r2SCAN+rVV10 with HSE06 band edges predicts that 1L-PtTe₂/1L-MoS₂ has a conduction band offset (PtTe₂ relative to MoS₂) of 0.175 eV. r2SCAN+rVV10 with HSE06 band edges predicts that MoSeTe on ZrSeS (remark: unreliable, as it has next to no gap) has a conduction band offset (MoSeTe relative to ZrSeS) of 1.32 eV. r2SCAN+rVV10 with HSE06 band edges gives 1L-HfSe₂/1L-MoₓW₁₋ₓSe₂ (x = 0.5) a conduction band offset (HfSe₂ relative to Mo₀.₅W₀.₅Se₂) of -1.04 eV. r2SCAN+rVV10 with HSE06 band edges gives ZrSeS on HfSeS a conduction band offset (ZrSeS relative to HfSeS) of -0.137 eV. r2SCAN+rVV10 with HSE06 band edges gives 1L-HfNCl/1L-Bi₂Te₃ a conduction band offset (HfNCl relative to Bi₂Te₃) of 0.892 eV. r2SCAN+rVV10 with HSE06 band edges predicts that LaOBr on arsenene has a conduction band offset (LaOBr relative to arsenene) of 1.17 eV. r2SCAN+rVV10 with HSE06 band edges gives Mo0.5W0.5S2 on SnSb2Te4 a conduction band offset (Mo₀.₅W₀.₅S₂ relative to SnSb₂Te₄) of 0.463 eV. r2SCAN+rVV10 with HSE06 band edges predicts that 1L-PtTe₂/1L-PbI₂ has a conduction band offset (PtTe₂ relative to PbI₂) of 0.347 eV. r2SCAN+rVV10 with HSE06 band edges gives 1L-WSeTe/1L-PdSe₂ a conduction band offset (WSeTe relative to PdSe₂) of 0.418 eV. r2SCAN+rVV10 with HSE06 band edges predicts that 1L-BN/1L-InSe has a conduction band offset (BN relative to InSe) of 3.02 eV. r2SCAN+rVV10 with HSE06 band edges predicts that 1L-CdBr₂/1L-GaGeTe has a conduction band offset (CdBr₂ relative to GaGeTe) of 0.207 eV. r2SCAN+rVV10 with HSE06 band edges gives 1L-MoₓW₁₋ₓS₂ (x = 0.5)/1L-PtSeS a conduction band offset (Mo₀.₅W₀.₅S₂ relative to PtSeS) of 0.594 eV. r2SCAN+rVV10 with HSE06 band edges gives 1L-LaOI/1L-PtSe₂ a conduction band offset (LaOI relative to PtSe₂) of 1.58 eV. r2SCAN+rVV10 with HSE06 band edges gives 1L-MoSi₂N₄/1L-GaS a conduction band offset (MoSi₂N₄ relative to GaS) of -0.0589 eV. r2SCAN+rVV10 with HSE06 band edges gives 1L-SnSe₂/1L-ZrNCl a conduction band offset (SnSe₂ relative to ZrNCl) of -0.529 eV. r2SCAN+rVV10 with HSE06 band edges predicts that 1L-ZrS₂/1L-HfNBr has a conduction band offset (ZrS₂ relative to HfNBr) of -1.01 eV.